With optB88-vdW, we obtain for Ba2HfO4 [I4/mmm] a computed VBM–CBM gap of 3.56 eV.
With SevenNet-0+D3(BJ) (machine-learned potential), we obtain for WSeTe [P-3m1, #164] (-1% (0001) biaxial strain) (remark: without LO-TO splitting) a highest-frequency Γ mode without LO–TO splitting of 241 cm^-1.
With CHGNet 0.3.0 (machine-learned potential), we obtain for FeCo3 [Pmm2, #25] (-0.5% (001) biaxial strain) a volume of 10.8 A^3/atom.
With SevenNet-0 (machine-learned potential), we obtain for Pb3CdS4 [R-3m, #166] (+3% (0001) biaxial strain) a strain energy of 9.773 meV atom⁻¹ and an average in-plane stress (tensile positive) of 2.019 GPa.
With PBE+D3(BJ), we obtain for ordered Zr0.5Ti0.5Se2 [P2/m, #10] (+3% (100) biaxial strain) a strain energy of 14.78 meV atom⁻¹ and an average in-plane stress (tensile positive) of 3.495 GPa.
With DFT (PBEsol), we obtain for Hg5Se2Te3 [R3m] a ΔHf of -0.15 eV per atom.
Calculations on a two-dimensional crystal of ZrSnSe4 with r2SCAN meta-GGA yield a vacuum work function of 6.17 eV.
Calculations on 4H-carborundum (+3% (0001) biaxial strain) with SevenNet-0 (machine-learned potential) yield a strain energy of 26.82 meV atom⁻¹ and an average in-plane stress (tensile positive) of 13.08 GPa.
Calculations on YSc [P-6m2] (+2.4% biaxial strain in the (0001) plane) with PET-MAD-S 1.6 (machine-learned potential) yield a volume of 30.3 A^3/atom.
With PET-OMat-S (machine-learned potential), we obtain for ZrSi5C3Ge3 [P3m1, #156] (remark: without LO-TO splitting) a highest-frequency Γ mode without LO–TO splitting of 832 cm^-1.
With DFT (PBEsol), we obtain for PbBiFeTiO6 [Imm2, #44] (-0.5% (100) biaxial strain) a volume of 13.1 A^3/atom.
Calculations on rhenium ditelluride [Pa-3, #205] with DFT-LDA (remark: doubtful: it includes the strain energy of another functional's geometry) yield an energy difference ΔE with respect to the trigonal prismatic 2H phase of 16.01 meV atom⁻¹.